DFT results

reaction Zr(CH3)(Cp)* → Zr(Cp)* + CH3* on Al-terminated D023-ZrAl3(110) by harmonic transition-state theory on RPBE//rev-vdW-DF2 -> log10 of the forward rate constant in s⁻¹ at 200 °C 9.5, log10 of the forward rate constant in s⁻¹ at 300 °C 10.2, log10 of the forward rate constant in s⁻¹ at 400 °C 10.7, log10 of the site-normalized backward rate constant in s⁻¹ at unit coverages, 300 °C 6.2
surface reaction SiH<sub>3</sub>CH<sub>3</sub>(ads) → SiH<sub>2</sub>CH<sub>3</sub>(ads) + H(ads) on Co/Si-terminated CoSi(100) initially covered with CH<sub>3</sub> at 6.8 per nm², surface cell area 1.17 nm² by harmonic transition-state theory on rev-vdW-DF2 (remark: this method missed its lab check on clean surfaces' barriers; the layer rearranges into a higher form than its reference, and a lower one may exist) -> log10 of the forward rate constant in s⁻¹ at 200 °C 12.4, log10 of the forward rate constant in s⁻¹ at 300 °C 12.7, log10 of the forward rate constant in s⁻¹ at 400 °C 12.9, log10 of the site-normalized backward rate constant in s⁻¹ at unit coverages, 300 °C 10.1
cyclo[CH(O)CHCHCHCHCH](ads) → CHCHCHCHCHCHO(ads) on Rh(100) by harmonic transition-state theory on optB88-vdW//rev-vdW-DF2 (remark: the same calculation in rev-vdW-DF2 missed its lab check on barriers) -> log10 of the forward rate constant in s⁻¹ at 200 °C 3.4, log10 of the forward rate constant in s⁻¹ at 300 °C 5.1, log10 of the forward rate constant in s⁻¹ at 400 °C 6.3, 300 °C reverse rate constant, log10(k/s⁻¹) 1.7
reaction MoHCp(CO)3* → MoHCp(CO)2* + CO* on Mo(110) precovered with 1.7 (Cp) per nm², surface cell area 1.75 nm² by harmonic transition-state theory on rev-vdW-DF2 (remark: this method missed its lab check on clean surfaces' barriers; an adsorbed state may be short-lived; it may split as it lands; an earlier saddle may be higher; may be too fast, as any rise to the separated fragments isn't counted) -> log10 of the forward rate constant in s⁻¹ at 200 °C 11.8, log10 of the forward rate constant in s⁻¹ at 300 °C 12.1, log10 of the forward rate constant in s⁻¹ at 400 °C 12.2
*NHN → *NH + *N over Pt(111) by harmonic transition-state theory on r2SCAN+rVV10//rev-vdW-DF2 (remark: the same calculation in rev-vdW-DF2 missed its lab check on barriers) -> log10 of the forward rate constant in s⁻¹ at 200 °C -5.6, log10 of the forward rate constant in s⁻¹ at 300 °C -2.4, log10 of the forward rate constant in s⁻¹ at 400 °C -0.1, log10 of the site-normalized backward rate constant in s⁻¹ at unit coverages, 300 °C -10.5
ZrF<sub>4</sub>* + SiCl<sub>3</sub>* → ZrF<sub>3</sub>* + SiCl<sub>3</sub>F* over Si-terminated ZrSi<sub>2</sub>(021), with the axes ordered c < a < b by harmonic transition-state theory on RPBE//rev-vdW-DF2 (remark: further bonds break past the saddle) -> log10 of the forward rate constant in s⁻¹ at 200 °C, per site at unit coverages 1.0, log10 of the forward rate constant in s⁻¹ at 300 °C, per site at unit coverages 3.2, log10 of the forward rate constant in s⁻¹ at 400 °C, per site at unit coverages 4.7, log10 of the site-normalized backward rate constant in s⁻¹ at unit coverages, 300 °C 4.5
the reaction SiH3N(CH3)2* → SiH2N(CH3)2* + H* on Si-terminated Mo3Si(110) precovered with 14.8 F per nm², 1.35 nm² cell by harmonic transition-state theory on RPBE//rev-vdW-DF2 (remark: the surface itself rearranges; the layer rearranges into a lower form than its reference; an adsorbed state may be short-lived; it may split as it lands; counts from the reactant's rearranged layer; the top may be too high, as its layer is in a higher form than the reactant's; may include a further rebuilding of the surface; the saddle is mainly another motion than the bond's breaking; may be too fast, as any rise to the separated fragments isn't counted; the reactant is unbound in this method, so this means little) -> log10 of the forward rate constant in s⁻¹ at 200 °C -0.4, log10 of the forward rate constant in s⁻¹ at 300 °C 1.8, log10 of the forward rate constant in s⁻¹ at 400 °C 3.4
reaction Ir(C2H4)2(Cp)* → Ir(cyclo[CCHCHCHCH])(C2H4)2* + H* on Ir(100) by harmonic transition-state theory on optB88-vdW//rev-vdW-DF2 (remark: the same calculation in rev-vdW-DF2 missed its lab check on barriers) -> log10 of the forward rate constant in s⁻¹ at 200 °C 6.6, log10 of the forward rate constant in s⁻¹ at 300 °C 7.7, log10 of the forward rate constant in s⁻¹ at 400 °C 8.4, log10 γ at 300 °C, γ = reaction probability per gas-surface collision 0.0
reaction MoH2Cp2* → MoH2(cyclo[CCHCHCHCH])(Cp)* + H* on Si-terminated tetragonal MoSi2(112) precovered with 7.3 H per nm², surface cell area 1.65 nm² by harmonic transition-state theory on r2SCAN+rVV10//rev-vdW-DF2 (remark: the same calculation in rev-vdW-DF2 missed its lab check on clean surfaces' barriers; the surface itself rearranges; may be too fast, as any rise to the separated fragments isn't counted) -> log10 of the forward rate constant in s⁻¹ at 200 °C 0.7, log10 of the forward rate constant in s⁻¹ at 300 °C 2.7, log10 of the forward rate constant in s⁻¹ at 400 °C 4.1
reaction Ru(CH2CHCHCH2)(PhEt)* + O* → Ru(CH2CHCHCH2)* + cyclo[C(CH2CH3)(O)CHCHCHCHCH]* on Ru(0001) precovered with 7.5 O per nm², 1.59 nm² cell, PhEt: ethylbenzene by harmonic transition-state theory on RPBE//rev-vdW-DF2 (remark: an adsorbate's ring lies on the surface, and has nearly left its metal; an adsorbed state may be short-lived; the barrier may be far too high, as the path may not begin at the reactant's lowest pose; the barrier may be too low, as DFT didn't follow the whole path; DFT didn't follow the whole path; may be too fast, as any rise to the separated fragments isn't counted) -> log10 of the forward rate constant in s⁻¹ at 200 °C, per site at unit coverages -5.9, log10 of the forward rate constant in s⁻¹ at 300 °C, per site at unit coverages -2.6, log10 of the forward rate constant in s⁻¹ at 400 °C, per site at unit coverages -0.3
reaction Ti(N(CH3)2)2Cl2* → Ti(N(CH3)2)2Cl* + Cl* on Al-terminated γ-TiAl(110) precovered with 3.7 N(CH3)2 per nm², surface cell area 1.37 nm² by harmonic transition-state theory on RPBE//rev-vdW-DF2 (remark: may include the slab's own magnetism; the program warned about an electronic state; the layer rearranges into a higher form than its reference, and a lower one may exist; may be too fast, as any rise to the separated fragments isn't counted; the reactant is unbound in this method, so this means little) -> log10 of the forward rate constant in s⁻¹ at 200 °C -26.0, log10 of the forward rate constant in s⁻¹ at 300 °C -20.0, log10 of the forward rate constant in s⁻¹ at 400 °C -15.8
the reaction Cu(iPr-amd)* + H* → Cu* + HiPr-amd* on Al-terminated θ-CuAl2(001) precovered with 16.4 H per nm², 1.83 nm² cell, HiPr-amd: N,N'-diisopropylacetamidine, iPr-amd: N,N'-diisopropylacetamidinate by harmonic transition-state theory on optB88-vdW//rev-vdW-DF2 (remark: the same calculation in rev-vdW-DF2 missed its lab check on clean surfaces' barriers; the surface itself rearranges; the layer rearranges into a higher form than its reference, and a lower one may exist; the barrier may be too high, as the path starts above the reactants' lowest state; may include a further rebuilding of the surface; the barrier may be too low, as DFT didn't follow the whole path; may be too fast, as any rise to the separated fragments isn't counted) -> log10 of the forward rate constant in s⁻¹ at 200 °C, per site at unit coverages -13.2, log10 of the forward rate constant in s⁻¹ at 300 °C, per site at unit coverages -8.5, log10 of the forward rate constant in s⁻¹ at 400 °C, per site at unit coverages -5.2
reaction Ni(EtCp)2* → Ni(EtCp)* + (EtCp)* on Al/Ni-terminated NiAl(110) precovered with 1.8 CH3CH(CH2)CH3 per nm², surface cell area 1.64 nm² by harmonic transition-state theory on RPBE//rev-vdW-DF2 (remark: DFT didn't follow the whole path; may be too fast, as any rise to the separated fragments isn't counted; the reactant is unbound in this method, so this means little) -> log10 of the forward rate constant in s⁻¹ at 200 °C -1.1, log10 of the forward rate constant in s⁻¹ at 300 °C 1.4, log10 of the forward rate constant in s⁻¹ at 400 °C 3.1
dissociation of adsorbed AlFI into AlI* and F* on Al-terminated Ni<sub>2</sub>Al<sub>3</sub>(10-11) by harmonic transition-state theory on rev-vdW-DF2 (remark: this method missed its lab check on barriers) -> log10 of the forward rate constant in s⁻¹ at 200 °C 8.3, log10 of the forward rate constant in s⁻¹ at 300 °C 9.0, log10 of the forward rate constant in s⁻¹ at 400 °C 9.4, log10 of the site-normalized backward rate constant in s⁻¹ at unit coverages, 300 °C 7.1
cleavage of AlHI<sub>2</sub>* into AlHI* and I* on Al/Cu-terminated η2-CuAl(001) (setting with b shortest and a longest) by harmonic transition-state theory on rev-vdW-DF2 (remark: this method missed its lab check on barriers) -> log10 of the forward rate constant in s⁻¹ at 200 °C 11.5, log10 of the forward rate constant in s⁻¹ at 300 °C 11.7, log10 of the forward rate constant in s⁻¹ at 400 °C 11.9, log10 of the site-normalized backward rate constant in s⁻¹ at unit coverages, 300 °C 10.1, log10 γ at 300 °C, γ = reaction probability per gas-surface collision 0.0
the reaction Al(N(CH3)2)3Cl* → Al(N(CH3)2)2Cl* + N(CH3)2* on Al/Ru-terminated RuAl(110) by harmonic transition-state theory on r2SCAN+rVV10//rev-vdW-DF2 (remark: the same calculation in rev-vdW-DF2 missed its lab check on barriers; the slab's lower magnetic state isn't used) -> log10 of the forward rate constant in s⁻¹ at 200 °C 9.1, log10 of the forward rate constant in s⁻¹ at 300 °C 9.7, log10 of the forward rate constant in s⁻¹ at 400 °C 10.2, log10 of the site-normalized backward rate constant in s⁻¹ at unit coverages, 300 °C 4.7
the reaction Hf(NH3)Cl* → HfCl* + NH3* on Hf/N-terminated HfN(100) by harmonic transition-state theory on rev-vdW-DF2 (remark: this method missed its lab check on barriers; the saddle is mainly another motion than the bond's breaking) -> log10 of the forward rate constant in s⁻¹ at 200 °C 6.7, log10 of the forward rate constant in s⁻¹ at 300 °C 7.7, log10 of the forward rate constant in s⁻¹ at 400 °C 8.4, log10 of the site-normalized backward rate constant in s⁻¹ at unit coverages, 300 °C 8.8
CH<sub>2</sub>OH* → CH<sub>2</sub>* + OH* on the Si-terminated HfSi(210) surface (b < c < a) by harmonic transition-state theory on optB88-vdW//rev-vdW-DF2 (remark: the same calculation in rev-vdW-DF2 missed its lab check on barriers) -> log10 of the forward rate constant in s⁻¹ at 200 °C 10.7, log10 of the forward rate constant in s⁻¹ at 300 °C 11.2, log10 of the forward rate constant in s⁻¹ at 400 °C 11.5, log10 of the site-normalized backward rate constant in s⁻¹ at unit coverages, 300 °C -5.9
SiHCl<sub>3</sub>* → SiHCl<sub>2</sub>* + Cl* step on RhSi(011) with Si termination, MnP prototype, axes b < a < c, and 10.1 F per nm² preadsorbed, surface cell area 1.58 nm² by harmonic transition-state theory on r2SCAN+rVV10//rev-vdW-DF2 (remark: the same calculation in rev-vdW-DF2 missed its lab check on clean surfaces' barriers; the surface itself rearranges; the layer rearranges into a lower form than its reference; the layer has a lower arrangement that the search missed; counts from the reactant's rearranged layer; the top may be too high, as its layer is in a higher form than the reactant's; may include a further rebuilding of the surface) -> log10 of the forward rate constant in s⁻¹ at 200 °C -9.3, log10 of the forward rate constant in s⁻¹ at 300 °C -5.6, log10 of the forward rate constant in s⁻¹ at 400 °C -3.0